{"formula": "Si nitride Si-N bond cleavage by F⁻ (Si(OH)3-NHSiH3 cluster, water as solvent)", "case": "3 added explicit waters, c(etchant) = 1 mol/L, along the associative path", "xc": "DLPNO-CCSD(T)/CBS//B3LYP-D4 plus ωB97M-V/SMD solvation", "remark": "this method missed its lab check", "ΔG_TS4 relative to the sum of the isolated reactants (Si-N scission, T = 25 °C) [kJ mol⁻¹]": 51.6, "Gibbs free energy of the product complex relative to the separated reactants at 25 °C [kJ mol⁻¹]": -2.4}
{"formula": "Zr–O bond cleavage in ZrF3-OZr(OH)3 (a cluster model of ZrO2) by H2O2 in aqueous solution with the reagent's O–O bond left intact", "case": "extra explicit waters: 3, etchant: 1 M, path: new group binds to the metal first", "xc": "LC-ωPBE-D3(BJ)/SMD//B3LYP-D4", "remark": "this method missed its lab check; includes the metal's uptake of water; the metal may hold too few waters; forms with a further bridge, which can be much lower, were left out", "Gibbs energy ΔG of the 2-fold H-transfer transition state TS4 referenced to the separate reactants at 25 °C [kJ mol⁻¹]": -53.5, "Gibbs energy of the fourth intermediate relative to the separated reactants (with the bond whole and a new group other than water on the metal, 25 °C) [kJ/mol]": -56.5, "Gibbs free energy of the fifth transition state (Zr–O bond cleavage) relative to the separated reactants at 25 °C [kJ mol⁻¹]": -50.1, "Gibbs free energy of the product complex relative to the separated reactants at 25 °C [kJ mol⁻¹]": -85.4}
{"formula": "aqueous cleavage of the Si-N bond of Si(NH2)2(OH)-NHSiH3 (a cluster model of silicon nitride) by H2O2 (keeping its O-O bond)", "case": "3 added explicit waters, c(etchant) = 1 mol/L, along the associative path", "xc": "PBE0-D3(BJ)/SMD//B3LYP-D4", "remark": "this method missed its lab check", "ΔG_TS4 relative to the sum of the isolated reactants (Si-N scission, T = 25 °C) [kJ mol⁻¹]": 35.8, "Gibbs free energy of the product complex relative to the separated reactants at 25 °C [kJ mol⁻¹]": -34.0}
{"formula": "reaction SiH2(SiH3)-SiH3 + F⁻ (Si-Si cleavage, aqueous, Si cluster model)", "case": "1 further explicit water, etchant at 1 mol/L, associative path", "xc": "ωB97M-V/C-PCM//B3LYP-D4", "remark": "this method missed its lab check; with so few waters the separated reactants lie too high, so the etchant seems too reactive", "G(TS4) − G(separated reactants) for H transfer at 25 °C [kJ mol⁻¹]": 45.9, "Gibbs free energy of the product complex relative to the separated reactants at 25 °C [kJ mol⁻¹]": -63.3}
{"formula": "the aqueous cleavage of the Si-O bond of Si(OSiH3)F2-OSiH3 (a cluster model of SiO2) by HO2⁻ (keeping its O-O bond)", "case": "3 further explicit waters, etchant at 1 mol/L, associative path", "xc": "PBE0-D3(BJ)/SMD//B3LYP-D4", "remark": "this method missed its lab check", "ΔG_TS4 relative to the sum of the isolated reactants (Si-O scission, T = 25 °C) [kJ mol⁻¹]": 19.5, "Gibbs free energy of the product complex relative to the separated reactants at 25 °C [kJ mol⁻¹]": -16.2}
{"formula": "the aqueous cleavage of the Si-O bond of SiF2-O in the ring SiF2O(SiH2O)3 (a cluster model of SiO2) by F⁻", "case": "3 further explicit waters, etchant at 1 mol/L, associative path", "xc": "r2SCAN-D4/SMD//B3LYP-D4", "remark": "this method missed its lab check", "ΔG_TS4 relative to the sum of the isolated reactants (Si-O scission, T = 25 °C) [kJ mol⁻¹]": 15.2, "Gibbs free energy of the product complex relative to the separated reactants at 25 °C [kJ mol⁻¹]": -13.0}
{"formula": "aqueous-phase silicon–nitrogen bond hydrolysis assisted by H3PO4 in silicon nitride modeled as the SiF3-NHSiH3 cluster", "case": "3 added explicit waters, c(etchant) = 1 mol/L, along the associative path", "xc": "DLPNO-CCSD(T)/CBS//B3LYP-D4 plus ωB97M-V/SMD solvation", "remark": "this method missed its lab check; in ωB97M-V/SMD it lies below a neighboring minimum, so is no barrier from that side", "G(TS4) − G(separated reactants) for H transfer at 25 °C [kJ mol⁻¹]": -14.2}
{"formula": "aqueous cleavage of the Sn-O bond of Sn(OH)3-OGa(OH)2(H2O) (a cluster model of an oxide of In, Ga, Zn or Sn, such as IGZO or ITO) by H3PO4", "case": "extra explicit waters: 3, etchant: 1 M, path: new group binds to the metal first", "xc": "LC-ωPBE-D3(BJ)/SMD//B3LYP-D4", "remark": "this method missed its lab check; in ωB97M-V/SMD it lies below a neighboring minimum, so is no barrier from that side; includes the metal's uptake of water; the metal may hold too few waters; forms with a further bridge, which can be much lower, were left out", "ΔG_TS4 relative to the sum of the isolated reactants (Sn-O scission, T = 25 °C) [kJ mol⁻¹]": -39.6}
{"formula": "the aqueous cleavage of the Si-O bond of Si(OH)F2-OSiH3 (a cluster model of SiO2) by HF2⁻", "case": "4 further explicit waters, etchant at 1 mol/L, associative path", "xc": "PBE0-D3(BJ)/SMD//B3LYP-D4", "remark": "this method missed its lab check", "ΔG_TS4 relative to the sum of the isolated reactants (Si-O scission, T = 25 °C) [kJ mol⁻¹]": 12.7, "Gibbs free energy of the product complex relative to the separated reactants at 25 °C [kJ mol⁻¹]": -13.3}
{"formula": "HF2⁻-mediated Si–N bond breaking in the Si(NH2)3-NHSiH3 cluster model of silicon nitride in water", "case": "3 added explicit waters, c(etchant) = 1 mol/L, along the associative path", "xc": "r2SCAN-D4/SMD//B3LYP-D4", "remark": "this method missed its lab check", "ΔG_TS4 relative to the sum of the isolated reactants (Si-N scission, T = 25 °C) [kJ mol⁻¹]": 6.7, "Gibbs free energy of the product complex relative to the separated reactants at 25 °C [kJ mol⁻¹]": -34.0}
{"formula": "HF2⁻-mediated Si–N bond breaking in the Si(NH2)(OH)2-N(SiH3)2 cluster model of silicon nitride in water", "case": "3 added explicit waters, c(etchant) = 1 mol/L, along the associative path", "xc": "ωB97M-V/C-PCM//B3LYP-D4", "remark": "this method missed its lab check", "ΔG_TS4 relative to the sum of the isolated reactants (Si-N scission, T = 25 °C) [kJ mol⁻¹]": 42.8, "Gibbs free energy of the product complex relative to the separated reactants at 25 °C [kJ mol⁻¹]": -39.7}
{"formula": "the aqueous cleavage of the Si-O bond of SiF3-OH by water", "case": "3 further explicit waters, in pure water, associative path", "xc": "ωB97M-V/C-PCM//B3LYP-D4", "remark": "this method missed its lab check", "ΔG_TS4 relative to the sum of the isolated reactants (Si-O scission, T = 25 °C) [kJ mol⁻¹]": 22.0, "Gibbs free energy of the product complex relative to the separated reactants at 25 °C [kJ mol⁻¹]": 16.4}
{"formula": "Si-O bond rupture in the SiGe-oxide model cluster SiF3-OGe(OH)3 by the F⁻ anion in aqueous media", "case": "3 added explicit waters, c(etchant) = 1 mol/L, along the associative path", "xc": "r2SCAN-D4/SMD//B3LYP-D4", "remark": "this method missed its lab check", "ΔG_TS4 relative to the sum of the isolated reactants (Si-O scission, T = 25 °C) [kJ mol⁻¹]": -18.3, "Gibbs free energy of the product complex relative to the separated reactants at 25 °C [kJ mol⁻¹]": -37.3}
{"formula": "aqueous cleavage of the Si-N bond of Si(NH2)2F-NHSiH3 (a cluster model of silicon nitride) by water (helped by acetic acid)", "case": "3 added explicit waters, c(etchant) = 1 mol/L, along the associative path", "xc": "PBE0-D3(BJ)/SMD//B3LYP-D4", "remark": "this method missed its lab check", "ΔG_TS4 relative to the sum of the isolated reactants (Si-N scission, T = 25 °C) [kJ mol⁻¹]": -9.6, "Gibbs free energy of the product complex relative to the separated reactants at 25 °C [kJ mol⁻¹]": -83.6}
{"formula": "aqueous SiF3-OSi(OH)2F + OH⁻ reaction (Si–O cleavage, SiO2 cluster model)", "case": "3 added explicit waters, c(etchant) = 1 mol/L, along the associative path", "xc": "LC-ωPBE-D3(BJ)/SMD//B3LYP-D4", "remark": "this method missed its lab check", "Gibbs energy of the fourth transition state relative to the separated reactants (Si-O breaks and 3 H transfers, 25 °C) [kJ/mol]": -28.2, "Gibbs free energy of the product complex relative to the separated reactants at 25 °C [kJ mol⁻¹]": -85.8}
{"formula": "OH⁻-mediated Si–N bond breaking in the Si(NH2)F2-N(SiH3)2 cluster model of silicon nitride in water", "case": "3 added explicit waters, c(etchant) = 1 mol/L, along the associative path", "xc": "LC-ωPBE-D3(BJ)/SMD//B3LYP-D4", "remark": "this method missed its lab check; in ωB97M-V/SMD it lies below a neighboring minimum, so is no barrier from that side", "G(TS4) − G(separated reactants) for H transfer at 25 °C [kJ mol⁻¹]": -5.8}
{"formula": "aqueous-phase silicon–nitrogen bond hydrolysis assisted by H3PO4 in silicon nitride modeled as the Si(NHSiH3)(OH)2-NHSiH3 cluster", "case": "3 added explicit waters, c(etchant) = 1 mol/L, along the associative path", "xc": "PBE0-D3(BJ)/SMD//B3LYP-D4", "remark": "this method missed its lab check", "ΔG_TS4 relative to the sum of the isolated reactants (Si-N scission, T = 25 °C) [kJ mol⁻¹]": 20.2, "Gibbs free energy of the product complex relative to the separated reactants at 25 °C [kJ mol⁻¹]": -36.5}
{"formula": "aqueous NbO(OH)2-ONbO(OH)2 + HF2⁻ reaction (Nb–O cleavage, Nb2O5 cluster model)", "case": "extra explicit waters: 3, etchant: 1 M, path: new group binds to the metal first", "xc": "r2SCAN-D4/SMD//B3LYP-D4", "remark": "this method missed its lab check; includes the metal's uptake of water; the metal may hold too few waters; forms with a further bridge, which can be much lower, were left out", "ΔG_TS4 relative to the sum of the isolated reactants (Nb-O scission, T = 25 °C) [kJ mol⁻¹]": -50.9, "Gibbs free energy of the product complex relative to the separated reactants at 25 °C [kJ mol⁻¹]": -52.3}
{"formula": "Si–C acid hydrolysis by H3O⁺(aq) in SiC or SiCO modeled as a Si(OH)3-CH2SiH3 cluster", "case": "dissociative reaction path, 1 M etchant, 3 added explicit waters", "xc": "DLPNO-CCSD(T)/CBS//B3LYP-D4 plus ωB97M-V/SMD solvation", "remark": "this method missed its lab check; no saddle was found, so a constrained structure stands in for it; probably too high, as the hydronium must stay beside the bond", "ΔG(TS4) vs. separated reactants (Si-O formation, 25 °C) [kJ mol⁻¹]": 133.0}
{"formula": "Si-N cleavage reaction in the SiN_x wet etch by aqueous H3PO4 (model cluster Si(NH2)2F-NHSiH3)", "case": "2 added explicit waters, c(etchant) = 1 mol/L, along the associative path", "xc": "ωB97M-V/C-PCM//B3LYP-D4", "remark": "this method missed its lab check; in ωB97M-V/SMD it lies below a neighboring minimum, so is no barrier from that side", "G(TS4) − G(separated reactants) for H transfer at 25 °C [kJ mol⁻¹]": -64.2, "TS5 Gibbs free energy w.r.t. reactants at infinite separation (H transfer, 25 °C) [kJ mol⁻¹]": -53.3}
{"formula": "solution-phase oxidation by HO2⁻ of the Si–Sn linkage in SiF3–SnH3 (a cluster mimicking SiGeSn, with water as solvent)", "case": "with 3 extra water molecules treated explicitly, 1 mol L⁻¹ etchant, oxidation via a multistep mechanism", "xc": "PBE0-D3(BJ)/SMD//B3LYP-D4", "remark": "this method missed its lab check; in ωB97M-V/SMD it lies below a neighboring minimum, so is no barrier from that side", "G(TS4) − G(separated reactants) for H transfer at 25 °C [kJ mol⁻¹]": -49.1}
{"formula": "silicon nitride wet-etch step in which H2O cleaves the Si-N bond of the model cluster Si(NH2)(OH)2-NH2 in aqueous solution", "case": "in neat water with 3 additional explicit waters, associative route", "xc": "r2SCAN-D4/SMD//B3LYP-D4", "remark": "this method missed its lab check", "ΔG_TS4 relative to the sum of the isolated reactants (Si-N scission, T = 25 °C) [kJ mol⁻¹]": -7.0, "Gibbs free energy of the product complex relative to the separated reactants at 25 °C [kJ mol⁻¹]": -50.4}
{"formula": "Si–N scission of a water-solvated silicon nitride cluster (Si(NHSiH3)(NH2)2-NH2) by HF in combination with the H3O⁺ cation", "case": "associative reaction path, 1 M etchant as a preformed complex, 3 added explicit waters", "xc": "LC-ωPBE-D3(BJ)/SMD//B3LYP-D4", "remark": "this method missed its lab check", "ΔG(TS4) vs. separated reactants (Si-F formation, 25 °C) [kJ mol⁻¹]": -77.6, "ΔG of adduct intermediate IM4 with respect to the separate reactants at 25 °C [kJ mol⁻¹]": -162.9, "Gibbs free energy of the fifth transition state (Si–N bond cleavage) relative to the separated reactants at 25 °C [kJ mol⁻¹]": -125.0, "Gibbs free energy of the product complex relative to the separated reactants at 25 °C [kJ mol⁻¹]": -158.4}
{"formula": "aqueous cleavage of the Si-O bond of SiF3-OAs(OH)2 (a cluster model of arsenic-doped oxide) by acid hydrolysis with H3O⁺", "case": "3 added explicit waters, c(etchant) = 1 mol/L, along the associative path", "xc": "ωB97M-V/C-PCM//B3LYP-D4", "remark": "this method missed its lab check; probably too high, as the hydronium must stay beside the bond", "ΔG_TS4 relative to the sum of the isolated reactants (Si-O scission, T = 25 °C) [kJ mol⁻¹]": 72.7, "Gibbs free energy of the product complex relative to the separated reactants at 25 °C [kJ mol⁻¹]": 46.5}